double perovskite ReCoSr₂O₆ was studied in DFT-PBE, where its formation energy equals -2.07 eV per atom.
Within r²SCAN+rVV10, Pb3Zn3WO6(PO4)2 (space group P321) is found to have a density of 6.87 g/cm³, an energy above competing phases of 4 meV/atom and a cohesive energy of 5.08 eV/atom.
Within r²SCAN+U, CoTlIO₆ (space group No. 149) (remark: the magnetic order is undecided) is found to have a net magnetic moment of 0.00 μB per atom.
PbSbF₅ (space group No. 38) was studied in PBE0, where its formation energy equals -2.40 eV per atom.
Within r²SCAN+rVV10, TaLiO₂F₂ (space group No. 129) is found to have a bulk modulus of 83 GPa.
Within DFT-r2SCAN, SnFeCu₂S₄ (space group No. 121) is found to have a density of 4.53 g/cm³, an energy above competing phases of 21 meV/atom and a cohesive energy of 3.92 eV/atom. In the lab, SnFeCu2S4 (I-42m) shows a density of 4.49 g/cm³ (stannite, calculated from X-ray cell).
Within DFT-r2SCAN, CsPtPb (space group F-43m) is found to have a calculated band gap of 0.48 eV.
HfV2S4 (space group C2/m) (no spin) was studied in DFT-r2SCAN, where its density equals 5.74 g/cm³, its cohesive energy equals 5.24 eV/atom and its states at Fermi level equals 0.466 per eV per atom.
OsCr₂O₆ (space group No. 136) was studied in DFT-r2SCAN, where its largest atomic moment equals 2.19 μB, its magnetisation equals 0.00 T, its size of the spin polarisation at Fermi level equals 0.0 % and its lead of parallel spins over the best other order equals -82 meV per magnetic atom.
Within r²SCAN+D4, ClO2F (space group P212121) is found to have a formation energy of -0.30 eV per atom.
IrCa₃ (space group No. 136) was studied in DFT-r2SCAN, where its formation energy equals -0.23 eV per atom.
Within DFT-HSE06, ScPrO₃ (space group No. 63) (remark: 4f levels left out) is found to have a calculated least direct gap of 3.79 eV. In experiments on ScPrO3 (Pnma), the band gap is 4.74 eV.
VCrS₃ (space group No. 161) was studied in r²SCAN+rVV10, where its density equals 3.86 g/cm³, its cohesive energy equals 4.70 eV/atom and its states at Fermi level equals 0.09 per eV per atom.
ThLiCs₂Br₆ (space group No. 166) was studied in r²SCAN+rVV10, where its largest atomic moment equals 0.28 μB, its magnetisation equals 0.00 T and its lead of parallel spins over the best other order equals -2 meV per magnetic atom.
CuMnP (space group No. 131) was studied in r²SCAN+rVV10, where its density equals 5.79 g/cm³, its energy above competing phases equals 19 meV/atom and its cohesive energy equals 4.09 eV/atom.
Within r²SCAN+U, MnBe₂F₆ (space group No. 121) is found to have a formation energy of -3.25 eV per atom.
Within DFT-r2SCAN, MoNb₂ (space group No. 139) (without spin polarization) is found to have a density of 9.11 g/cm³, a cohesive energy of 6.26 eV/atom and a states at Fermi level of 0.85 per eV per atom.
Within DFT-r2SCAN, VMg₂N₃ (space group No. 36) is found to have a calculated least direct gap of 2.52 eV.
SnFeCa₃O₆ (space group No. 167) was studied in r²SCAN+U (remark: the magnetic order is undecided), where its net magnetic moment equals 0.00 μB per atom.
Within DFT-r2SCAN, Li₂B₂O₃F₂ (space group No. 37) is found to have a volume of 9.4 Å³ per atom.
Within DFT-r2SCAN, NbF₅ (space group No. 12) is found to have a formation energy of -3.32 eV per atom. Experimentally, NbF5 (MoF5 type, C2/m) has a formation enthalpy of -1814 kJ/mol.
InO₃H₃ (space group No. 161) (compare: structure) was studied in DFT-PBEsol, where its volume in PBEsol equals 9.15 Å³ per atom and its formation energy in PBEsol equals -1.274 eV per atom. In the lab, InO3H3 (Im-3) shows a formation enthalpy of -895 kJ/mol (298 K).
ScCuRb₂Cl₆ (space group No. 225) was studied in r²SCAN+rVV10, where its density equals 3.31 g/cm³, its energy above competing phases equals 16 meV/atom and its cohesive energy equals 3.88 eV/atom.
Within r²SCAN+U, CrAl₂GaO₆ (space group No. 8) is found to have a calculated band gap of 2.98 eV.
Within DFT-r2SCAN, RuMnBiO₆ (space group No. 149) is found to have a largest atomic moment of 2.44 μB, a magnetisation of 0.00 T and a lead of parallel spins over the best other order of -94 meV per magnetic atom.
TcMnO₃ (space group No. 2) was studied in r²SCAN+U, where its formation energy equals -1.85 eV per atom.
Within DFT-PBE, OsCaRb₂O₆ (space group No. 225) is found to have a density of 5.39 g/cm³, an energy above competing phases of -15 meV/atom and a cohesive energy of 4.77 eV/atom.
Within a learned potential, harmonic, on a structure that the potential relaxed and DFT didn't, CoSrKF₆ (space group No. 2) is found to have a lowest optical phonon at Γ (negative if imaginary) by a learned potential of 66 cm⁻¹, a highest phonon at Γ without the LO shift by a learned potential of 842 cm⁻¹, a lowest phonon among the waves that double the cell (negative if imaginary) by a learned potential of 37 cm⁻¹, a most imaginary phonon (negative, or 0 if there is none) by a learned potential of 0 cm⁻¹, a top of the phonon spectrum by a learned potential of 842 cm⁻¹ and a mean phonon frequency by a learned potential of 266 cm⁻¹.
Within DFT-HSE06, Tm₂S₃ (space group No. 62) (remark: 4f moments left out) is found to have a net magnetic moment of 0.00 μB per atom.
Within r²SCAN+U, CoVO3F (space group Pc) is found to have a net magnetic moment of 0.00 μB per atom.
Within r²SCAN+U, Al₂MnO₅ (space group No. 12) is found to have a volume of 9.7 Å³ per atom.
Within DFT-PBE, FeMo₂B (space group No. 63) is found to have a volume of 11.9 Å³ per atom.